formula, space group, functional, net magnetization [μB per atom], experiment
beryllium tantalum oxide BeTa₂O₆, #136, DFT (r2SCAN), 0.00, -
zinc manganese tungsten nitride ZnMn₂WN₄, #82, hybrid DFT (HSE06), 0.00, -
Cu₂Hg₃Ga₂S₂Cl₆, #15, HSEsol, 0.00, -
α-Fe₂O₃, #167, r²SCAN+U, 0.00, "saturation moment per atom = 0.002 μB (α (hematite), in a saturating field, along perpendicular to [111], weak ferromagnetic moment of canted antiferromagnet)"